Formula	Space group	Theory	Lattice constant a [Å]	Volumetric mass density [g/cm^3]	⟨d$_{NN}$⟩ [Å]	Smallest first-neighbour distance of aluminum [Å]	Maximum distance from Al to its first-shell neighbors [Å]	experiment
B2 nickel monoaluminide	Pm$\bar{3}$m, no. 221	DFT-r2SCAN	2.863	6.064	2.479	2.479	2.479	a = 2.881 Å (B2), density 5.9 g/cm³ (B2)